DFT results

r2SCAN+rVV10 gives SiMe4 adsorbed on amorphous HfO2 with 6.7 OH per nm² (molecular adsorption, coverage 0.84 nm⁻²) (remark: one small patch, and a learned potential made the glass) a nearest nonbonded approach of adsorbate H to surface Hf of 3.11 Å.